Computed values

1. NaBe4As2P (No. 12): SevenNet-0 (machine-learned potential) E_f -0.33 eV per atom
2. tetragonal YBa2Cu3O6 (P4/mmm): r2SCAN meta-GGA (remark: doubtful) density of states N(E) averaged over approximately EF ± 0.4 eV 0.348 states/eV per atom
3. ordered TaW0.5Mo0.5N2 (No. 156), at p = 4 GPa: r2SCAN-L density of states N(E) averaged over approximately EF ± 0.2 eV 0.308 states/eV per atom
4. ZrCr2AlC2 (No. 194), at the lattice parameters of TiCr2AlC2: DFT (PBEsol) density of states N(E) averaged over approximately EF ± 0.4 eV 0.707 states/eV per atom, G_VRH 160.7 GPa, E_VRH 404.6 GPa, C11 467.3 GPa, C12 175.9 GPa, C13 198.0 GPa